Calculated properties

At the rev-vdW-DF2 level, HfPt2Se3Te3 in P3m1 (remark: doubtful: it includes the strain energy of another functional's geometry) shows a heat of formation of -0.49 eV atom⁻¹.
According to hybrid DFT (HSE06), Mn2Pd3Au3 in Pmmm has a heat of formation of -0.52 eV atom⁻¹.
At the rMS-RPBEl level, Cr2AlC in R3m shows a heat of formation of -0.06 eV atom⁻¹.
At the DFT (r2SCAN) level, BiFe2AlO6 in P4/mmm shows a heat of formation of -1.15 eV atom⁻¹.
At the BLYP level, Sn4S3Te in C2/m (remark: doubtful: it includes the strain energy of another functional's geometry) shows a heat of formation of -0.34 eV atom⁻¹.
At the DFT-PBEsol level, Hf2Ti4PdSb in Pm shows a heat of formation of -0.36 eV atom⁻¹.
According to DFT-PBEsol, FrMnSb in P4/nmm has a heat of formation of -0.12 eV atom⁻¹.
In the lab, Ta2Al (P42/mnm) shows a formation enthalpy of -34.2 kJ/mol (298 K, Knudsen effusion mass spectrometry). According to OFR2, Ta2Al in I4/mmm has a heat of formation of -0.13 eV atom⁻¹.
At the optB88-vdW level, CdZn4Se5 in I-4m2 (remark: doubtful: it includes the strain energy of another functional's geometry) shows a heat of formation of -0.67 eV atom⁻¹.
According to r2SCAN+rVV10, CdZn4Se3Te2 in Cm has a heat of formation of -0.67 eV atom⁻¹.
According to DFT (LDA), COS in R3m has a heat of formation of -0.52 eV atom⁻¹.
At the DFT-PBEsol level, K2Zr2O5 in C2/m shows a heat of formation of -2.82 eV atom⁻¹.
According to DFT (r2SCAN), In6AlN3As4 in R3m (remark: doubtful: it includes the strain energy of another functional's geometry) has a heat of formation of 0.12 eV atom⁻¹.
According to DFT (LDA), Sn2BiSbSe5 in Cmc21 (remark: doubtful: it includes the strain energy of another functional's geometry) has a heat of formation of -0.27 eV atom⁻¹.
At the PET-MAD-S 1.6 (machine-learned potential) level, WVSe4 in Cmm2 (remark: doubtful: it includes the strain energy of another functional's geometry) shows a heat of formation of -0.72 eV atom⁻¹.
At the PET-OMAD-S (machine-learned potential) level, SnPTe3 in P-1 shows a heat of formation of -0.01 eV atom⁻¹.